DFT results

We ran r2SCAN+rVV10 on a short-circuited Pt(001)/PbTiO3(001)/Pt(001) capacitor with a tetragonal P4mm film (16 cation planes thick, ending in TiO2 below and PbO above, fcc Pt strained to fit the film, abrupt single-domain model, polarized away from the top interface, planes counted from the interface that the polarization points away from) (remark: not checked against measurements) and found that its mean cation Bader charge in cation plane 13 is 1.43 e, its mean cation Bader charge in cation plane 14 is 2.30 e, its mean cation Bader charge in cation plane 15 is 1.44 e and its mean cation Bader charge in cation plane 16 is 2.12 e.
We ran r2SCAN+rVV10 on a short-circuited Rh(001)/BaTiO3(001)/Rh(001) capacitor with a tetragonal P4mm film (16 cation planes thick, ending in TiO2 below and BaO above, fcc Rh strained to fit the film, abrupt single-domain model, polarized toward the top interface, planes counted from the interface that the polarization points away from) (remark: not checked against measurements) and found that its mean cation Bader charge in cation plane 13 is 2.28 e, its mean cation Bader charge in cation plane 14 is 1.57 e, its mean cation Bader charge in cation plane 15 is 2.27 e and its mean cation Bader charge in cation plane 16 is 1.52 e.